When the reaction Mo(CO)6 → MoC4O4* + CO* + CO* on bare W-terminated (0001) WC (0.88 nm² cell) is calculated with optB88-vdW//r²SCAN+rVV10 (remark: not checked against measurements; other bonds change too), the reaction energy with the products still adsorbed and the surface annealed, referenced to the separated reactants is -4.87 eV.
When the reaction [C4H9S]* + Ru(tmm)(CO)3 → [C4H9S]Ru(tmm)(CO)2* + CO (Ru(tmm)(CO)3 = tricarbonyl(trimethylenemethane)ruthenium) at a full inhibitor layer of butanethiol (bound by BuSH → C4H9S* + H*; 4.4 per nm²), less one molecule per cell, on pristine NiSi(010) in the Pnma setting, where b is the smallest lattice parameter (1.13 nm² cell) is calculated with r²SCAN+rVV10 (remark: not checked against measurements; a spectator ligand has slipped on or left its metal; other bonds change too; the reference layer relaxed to a lower form; the slab has a lower form), the adsorbed-product state energy with respect to the isolated reactants is 0.99 eV and the ΔE_rxn (separated reactants → separated products) is 2.82 eV.
When the reaction [C4H9S]* + RuCpEt(CO)2 → [C4H9S]Ru(C5H5)Et(CO)* + CO (RuCpEt(CO)2 = dicarbonyl(cyclopentadienyl)(ethyl)ruthenium) at a full inhibitor layer of butanethiol (bound by BuSH → C4H9S* + ½ H2; 5.6 per nm²), less one molecule per cell, on clean TiN(100) (1.78 nm² cell) is calculated with optB88-vdW//r²SCAN+rVV10 (remark: not checked against measurements; its electronic state is in doubt; other bonds change too; the reference layer relaxed to a lower form), the adsorbed-product state energy with respect to the isolated reactants is 1.75 eV.
When the reaction Si-H* + HfCp(NMe2)3 → Si-Hf(C5H5)(NMe2)2* + HNMe2 (HfCp(NMe2)3 = (cyclopentadienyl)tris(dimethylamido)hafnium) on H/4H-SiC(0001) (one H on every first-layer Si) (0.98 nm² cell) is calculated with optB88-vdW//r²SCAN+rVV10 (remark: not checked against measurements; on the hexagonally stacked one of this polytype's two terraces), the ΔE_rxn (separated reactants → separated products) is 0.74 eV.
We ran HSE06-D3(BJ)//r²SCAN+rVV10 on the reaction Si3H8 → SiH2(SiH3)* + SiH3* on bare Si0.5Ge0.5(100) in the p(2×2) buckled-dimer reconstruction (1.22 nm² cell) (remark: not checked against measurements; one random arrangement of the alloy) and found that its adsorbed-product state energy with respect to the isolated reactants is -2.72 eV.
We ran HSE06-D3(BJ)//r²SCAN+rVV10 on the reaction [C4H9S]* + MoCl5 → Cl* + [C4H9S]MoCl4 at a full inhibitor layer of butanethiol (bound by BuSH + F* → C4H9S* + HF; 4.2 per nm²) on a-HfO2 (F coverage: 6.7 nm⁻²) (1.19 nm² cell) (remark: not checked against measurements; one patch of a glass that a learned potential made; the slab has a lower form) and found that its adsorbed-product state energy with respect to the isolated reactants is -1.39 eV and its ΔE_rxn (separated reactants → separated products) is -0.60 eV.
When the reaction CoCp2 → C10H9Co* + H* (by C-H scission; CoCp2 = bis(cyclopentadienyl)cobalt) on clean (110) facet of W (1.13 nm² cell) is calculated with optB88-vdW//r²SCAN+rVV10 (remark: not checked against measurements), the adsorbed-product state energy with respect to the isolated reactants is -4.21 eV.
We ran optB88-vdW//r²SCAN+rVV10 on the reaction [C6H6O3P]* + Ru(tmm)(CO)3 → [C6H6O3P]Ru(tmm)(CO)2* + CO (Ru(tmm)(CO)3 = tricarbonyl(trimethylenemethane)ruthenium) at a full inhibitor layer of phenylphosphonic acid (bound by PhPO3H2 + OH* → PC6H6O3* + H2O; 3.4 per nm²), less one molecule per cell, on a-SiO2 with an OH site density of 4.1 sites/nm² (1.45 nm² cell) (remark: not checked against measurements; one patch of a glass that a learned potential made; the slab has a lower form) and found that its adsorbed-product state energy with respect to the isolated reactants is 0.08 eV and its ΔE_rxn (separated reactants → separated products) is 0.30 eV.
We ran r²SCAN+rVV10 on the reaction O-[C5H10F3Si]* + MoCl5 → O-MoCl4* + [C5H10F3Si]Cl at a full inhibitor layer of (dimethylamino)dimethyl(3,3,3-trifluoropropyl)silane (bound by SiMe2(C2H4CF3)(NMe2) + H* → SiC5H10F3* + C2H7N; 1.8 per nm²) on a-Al2O3 with an OH site density of 7.2 sites/nm² (1.11 nm² cell) (remark: not checked against measurements; one patch of a glass that a learned potential made; other bonds change too; the slab has a lower form) and found that its adsorbed-product state energy with respect to the isolated reactants is -1.05 eV and its ΔE_rxn (separated reactants → separated products) is -1.05 eV.
When the reaction O-[C3H9Si]* + MoO2Cl2 → O-MoO2Cl* + [C3H9Si]Cl at a full inhibitor layer of (dimethylamino)trimethylsilane (bound by SiMe3(NMe2) + H* → SiC3H9* + C2H7N; 2.3 per nm²) on hydroxylated rutile SnO2(110), with 4.7 terminal OH and 4.7 bridging OH per nm² (1.29 nm² cell) is calculated with r²SCAN+rVV10 (remark: not checked against measurements; sensitive to the slab's thickness), the adsorbed-product state energy with respect to the isolated reactants is -0.45 eV and the ΔE_rxn (separated reactants → separated products) is -0.07 eV.
When the reaction N-H* + Hf(OtBu)4 → N-Hf(OtBu)3* + tBuOH (Hf(OtBu)4 = tetrakis(tert-butoxo)hafnium) on a-Si3N4 (F: 4.3 nm⁻², NH: 4.3 nm⁻²) (1.16 nm² cell) is calculated with HSE06-D3(BJ)//r²SCAN+rVV10 (remark: not checked against measurements; its edge-sharing tetrahedra may be unusually reactive; one patch of a glass that a learned potential made; the slab has a lower form), the adsorbed-product state energy with respect to the isolated reactants is -1.37 eV, the ΔE_rxn (separated reactants → separated products) is -0.63 eV and the energy required to desorb the gaseous product is 0.74 eV.
We ran optB88-vdW//r²SCAN+rVV10 on the reaction Hf(MeCp)2Me2 → HfC13H17* + CH3* (Hf(MeCp)2Me2 = dimethylbis(methylcyclopentadienyl)hafnium) on Mo native oxide, modeled as a-MoO3 with 4.1 OH/nm² (1.46 nm² cell) (remark: not checked against measurements; its electronic state is in doubt; one patch of a glass that a learned potential made; the path was followed in a higher electronic state; the product isn't quite the equation's) and found that its adsorbed-product state energy with respect to the isolated reactants is -2.27 eV.
We ran rev-vdW-DF2//r²SCAN+rVV10 on the reaction RuO4 → RuO4* (between the inhibitors) at a full inhibitor layer of thiophene (bound by thiophene → C4H3S* + ½ H2; 4.7 per nm²) on clean (111) facet of Cu (1.48 nm² cell) (remark: not checked against measurements; the inhibitors move aside, over an unknown barrier) and found that its adsorbed-product state energy with respect to the isolated reactants is -1.40 eV.
When the reaction [C4H9S]* + MoO2Cl2 → Cl* + [C4H9S]MoO2Cl at a full inhibitor layer of butanethiol (bound by BuSH → C4H9S* + ½ H2; 5.0 per nm²), less one molecule per cell, on Mo(110), with half a layer of O in threefold hollows (2×1) (1.82 nm² cell) is calculated with r²SCAN+rVV10 (remark: not checked against measurements; the reference layer relaxed to a lower form), the adsorbed-product state energy with respect to the isolated reactants is -0.83 eV.
When the reaction Ru(tmm)(CO)3 → Ru(tmm)(CO)2* + CO* (Ru(tmm)(CO)3 = tricarbonyl(trimethylenemethane)ruthenium) at a full inhibitor layer of butyltrihydroxysilane (bound by Si(nBu)(OH)3 → SiC4H11O3* + ½ H2; 5.1 per nm²), less one molecule per cell, on clean (0001) facet of Ru (1.57 nm² cell) is calculated with r²SCAN+rVV10 (remark: not checked against measurements; the reference layer relaxed to a lower form), the adsorbed-product state energy with respect to the isolated reactants is -0.10 eV.
When the reaction BuSH → SBu* + H* (by S-H scission, on the surface's metal atoms; BuSH = butanethiol) on bare cubic-phase TaN(100) with a distortion (1.54 nm² cell) is calculated with r²SCAN+rVV10 (remark: not checked against measurements; a structure isn't fully relaxed; its electronic state is in doubt; the ideal slab's distortion is peculiar to this cell), the reaction energy with the products still adsorbed and the surface annealed, referenced to the separated reactants is -2.78 eV.
We ran HSE06-D3(BJ)//r²SCAN+rVV10 on the reaction O-H* + HfCl4 → O-HfCl3* + HCl at a full inhibitor layer of (dimethylamino)trimethylsilane (bound by SiMe3(NMe2) + H* → SiC3H9* + C2H7N; 2.8 per nm²) on (0001)-oriented wurtzite ZnO with a hydroxyl-terminated surface carrying 5.6 bridged OH groups/nm² (1.44 nm² cell) (remark: not checked against measurements; a surface atom is drawn up, over an unknown barrier; other bonds change too; the polar slab has an unscreened field) and found that its ΔE_rxn (separated reactants → separated products) is -1.12 eV.
We ran optB88-vdW//r²SCAN+rVV10 on the reaction O-H* + Mo(NtBu)2(NMe2)2 → O-Mo(NtBu)(NHtBu)(NMe2)2* (Mo(NtBu)2(NMe2)2 = bis(tert-butylimido)bis(dimethylamido)molybdenum) on wurtzite CoO(0001) with 5.7 bridging OH per nm² (a model of cobalt's native oxide) (1.40 nm² cell) (remark: not checked against measurements; this method nearly closes the oxide's gap) and found that its adsorbed-product state energy with respect to the isolated reactants is -2.19 eV.
We ran r²SCAN+rVV10 on the reaction Ge-H* + PH2(tBu) → Ge-PH(tBu)* + H2 (PH2(tBu) = (tert-butyl)phosphine) on Ge(100)-(2×1) with two H per dimer, one on each dimer atom (1.28 nm² cell) (remark: not checked against measurements) and found that its adsorbed-product state energy with respect to the isolated reactants is -0.51 eV, its ΔE_rxn (separated reactants → separated products) is -0.47 eV and its energy required to desorb the gaseous product is 0.03 eV.
When the reaction HfCl4 → HfCl3* + Cl* at a full inhibitor layer of aniline (bound by aniline + OH* → C6H6N* + H2O; 3.3 per nm²), less one molecule per cell, on hydroxyl-covered hexagonal La2O3(0001) (OH coverage 10.0 nm⁻²) (1.20 nm² cell) is calculated with HSE06-D3(BJ)//r²SCAN+rVV10 (remark: not checked against measurements; other bonds change too; the inhibitors move aside, over an unknown barrier; the slab has a lower form; the surface has many forms, and lower ones may exist), the adsorbed-product state energy with respect to the isolated reactants is -2.60 eV.
When the reaction Ru(dmbd)(CO)2* + H2 → RuH(CO)2(dmbd·H)* (and then RuC8H12O2 leaves to the gas) on Si(100)-(2×1), with one H on each dimer atom, carrying the product of Ru(dmbd)(CO)3 → Ru(dmbd)(CO)2* + CO (1.18 nm² cell) is calculated with rev-vdW-DF2//r²SCAN+rVV10 (remark: not checked against measurements), the adsorbed-product state energy with respect to the isolated reactants is 0.19 eV, the ΔE_rxn (separated reactants → separated products) is 0.57 eV and the energy required to desorb the gaseous product is 0.38 eV.
We ran RPBE//r²SCAN+rVV10 on the reaction RuCp2 → Ru(C5H5)* + C5H5* (RuCp2 = bis(cyclopentadienyl)ruthenium) on bare TiC(100) (1.21 nm² cell) (remark: not checked against measurements; the path was followed in a higher electronic state) and found that its reaction energy with the products still adsorbed and the surface annealed, referenced to the separated reactants is 1.42 eV.
When the reaction C3H9OSi* + H2 → C3H10OSi + H* at a full inhibitor layer of (dimethylamino)trimethylsilane (bound by SiMe3(NMe2) + H* → SiC3H9* + C2H7N; 2.5 per nm²) on non-crystalline RuO2 skin on Ru(0001) carrying 3.8 OH groups per nm² (native oxide of ruthenium, modelled) (1.57 nm² cell) is calculated with rev-vdW-DF2//r²SCAN+rVV10 (remark: r2SCAN+rVV10 missed its lab check on layers' densities and losses; its electronic state is in doubt; one patch of a glass that a learned potential made), the adsorbed-product state energy with respect to the isolated reactants is -0.62 eV, the ΔE_rxn (separated reactants → separated products) is 0.63 eV and the energy required to desorb the gaseous product is 1.25 eV.
We ran ωB97M-V//r²SCAN+rVV10 on the reaction MoF5* + H2 → MoHF4* + HF on amorphous WO3 with 4.1 OH per nm² (a model of tungsten's native oxide), carrying the product of MoF6 → MoF5* + F* (1.46 nm² cell) (remark: not checked against measurements; one patch of a glass that a learned potential made; the precursor's own reaction is doubtful) and found that its ΔE_rxn (separated reactants → separated products) is 0.75 eV and its ΔE, separated reactants → separated products, annealed surface is 0.38 eV.